Ti2Pt12ZnGa [I4/mmm] by MS-B86bl (remark: doubtful: it includes the strain energy of another functional's geometry) => mixing energy relative to TiPt6Ga and TiPt6Zn in the P4/mmm structure -1.833 meV atom⁻¹